Computed values

| Formula | Symmetry | Method | Formation energy [eV per atom] | experimental value |
|---|---|---|---|---|
| rhombohedral scandium oxide hydroxide | R3m, no. 160 | r²SCAN+rVV10 | -2.8 | ScO(OH) (orthorhombic): formation enthalpy -1093.3 kJ/mol (298 K) |
| rhombohedral Ti3P2H2 | R-3m, no. 166 | DFT (r2SCAN) | -0.9 | - |
| monoclinic beryllium polyphosphate | Cc, no. 9 | r²SCAN+rVV10 | -2.5 | - |
| cubic Na3AuO | Pm-3m, no. 221 | hybrid DFT (HSE06) | -0.8 | - |
| orthorhombic Cs2TiSe3 | Cmcm, no. 63 | r²SCAN+rVV10 | -1.5 | - |
| anatase iridium(IV) oxide | - | DFT-PBEsol | -0.6 | IrO2 (TiO2 type, P42/mnm): formation enthalpy -0.834 eV/atom (298 K) |
| tetragonal SeBr2Cl2 | I-42m, no. 121 | r²SCAN+rVV10 | -0.3 | - |
| cubic YMg3Au4 | Im-3m, no. 229 | DFT-PBE | -0.6 | - |
| LaSbSe | P4/nmm | DFT (r2SCAN) | -1.8 | - |
| rhombohedral thorium oxide sulfide | R-3m, no. 166 | DFT (r2SCAN) | -3.1 | - |
| rhombohedral Li4BN2(N3) | R-3m, no. 166 | DFT (r2SCAN) | -0.6 | - |
| rhombohedral Pt2SbTe2 | R3m, no. 160 | r²SCAN+rVV10 | -0.4 | - |